Task: estimate the DFT-HSE06 result for a neutral Te antisite on the Se site (Te_Se) (site 2 of 4) in a sheet of Hf₂PtSe₄Te₂ (supercell size: 27 atoms).
Answer: height between the outermost atoms 3.738 Å, mean outward shift of the defect site's first shell of neighbours 0.019 Å and largest shift of a host atom 0.057 Å

Q: What does DFT-PBEsol give for a neutral Sc interstitial in ScPt2Sn (P63/mmc) (32-atom cell)?
A: The density of states within about 0.4 eV of the Fermi level is 0.342 states/eV per atom.

Task: estimate the DFT-HSE06 result for substitutional Br on the Se site (Br_Se) (next to 3 Mo and 1 Y) in Chevrel-phase YMo₆Se₈ (substitution level 1/16).
Answer: density of states within about 0.4 eV of the Fermi level 0.238 states/eV per atom

Q: What does DFT (LDA) give for substitutional La on the Ba site (La_Ba) in BaCu (R3̄m, #166) (substitution level 1/14) (remark: doubtful: it includes the strain energy of another functional's geometry)?
A: The substitution energy is 0.1 eV.